Simulation summary

Compound	Space group	System	Theory	Remark	Result
Hf3TiB4	Cmmm, No. 65	3 GPa	optB86b-vdW	-	electronic density of states near the Fermi level (within about 0.2 eV) 0.520 states/eV per atom
InAl2P3	P3m1	+2% uniaxial strain along [1-100], other dimensions held	MACE-MPA-0 (machine-learned potential)	-	energy relative to the unstrained structure 4.066 meV atom⁻¹; applied uniaxial stress (σ > 0 for tension) 2.850 GPa
YSc2Al2N5	R3m, No. 160	(10-10) in-plane biaxial strain of -0.75%	DFT (PBE)	-	volume 10.8 A^3/atom
GeSiC	Imm2, No. 44	-	GFN1-xTB (tight binding)	-	volume 15.4 A^3/atom
Ta2Nb3N5	C2/m, No. 12	8 GPa	DFT-LDA	-	electronic density of states near the Fermi level (within about 0.2 eV) 0.388 states/eV per atom
RuCoAl2	P4/mmm, No. 123	-	DFT-LDA	-	volume 12.0 A^3/atom
CdMg4S3Se2	R3m, No. 160	-	PET-MAD-S 1.6 (machine-learned potential)	-	volume 24.6 A^3/atom
Ge2N2O	Cmc21	+3% uniaxial strain along [010]	DFT (PBE)	-	energy relative to the unstrained structure 5.153 meV atom⁻¹; applied uniaxial stress (σ > 0 for tension) 4.047 GPa
Sr2BiNbS6	P4/mmm, No. 123	-	DFT (PBE)	-	electronic density of states near the Fermi level (within about 0.2 eV) 0.150 states/eV per atom
Ru2B3	P63/mmc, No. 194	-	vdW-DF2	-	electronic density of states near the Fermi level (within about 0.2 eV) 0.242 states/eV per atom
Fe6PdPt	P4/mmm	-	DFT (r2SCAN)	-	electronic density of states near the Fermi level (within about 0.2 eV) 0.860 states/eV per atom; spin polarization near the Fermi level -76.07 %; largest on-site spin moment 3.160 μB
SnPb5Si2	P3m1, No. 156	-	DFT (PBE)	-	volume 36.3 A^3/atom
MgV2O6	C2/m, No. 12	uniaxially strained by -1.6% along [100]	DFT (PBEsol)	doubtful	conduction-band effective mass 2.85 m0
eta-Fe2C	-	(100) in-plane biaxial strain of +3%	DFT-LDA	-	electronic density of states near the Fermi level (within about 0.2 eV) 0.774 states/eV per atom; spin polarization near the Fermi level -57.70 %; largest on-site spin moment 1.801 μB
Ge2ZrTiO8	P-42m, No. 111	at the lattice parameters of Hf2ZrTiO8	HSEsol	-	computed Eg 1.22 eV
MoTiSi2	R-3m	-	DFT (PBEsol)	-	electronic density of states near the Fermi level (within about 0.2 eV) 0.617 states/eV per atom; average electron speed at the Fermi level 3.427 10⁵ m/s